At the DFT-PBE level, Sn4Ge2SeTe5 (P3m1) (+1.5% biaxial strain in the (0001) plane) shows a volume of 30.9 Å3/atom.